DFT results

RbBr2F (P4/mmm, tetragonal) by r2SCAN+rVV10 -> volume 28.8 Å^3/atom